Compound; Space group; Case; Method; Density of states N(E) averaged over approximately EF ± 0.4 eV [states/eV per atom]
rhombohedral Al4 Rh3; #166; neutral H interstitial defect (H_i), cell size N_atoms = 28; HISS; 0.307